Q: What does harmonic transition-state theory on rev-vdW-DF2 give for the reaction HI* → H* + I* on Ru(0001) precovered with 0.6 cymene per nm² (1.59 nm² cell, cymene: p-cymene) (remark: this method missed its lab check on clean surfaces' barriers; the path may rise further; any barrier to entering the layer is left out; only an estimate, as no saddle converged)?
A: The log10 of the reaction probability per collision from the gas (300 °C, if the layer doesn't block it) is 0.0.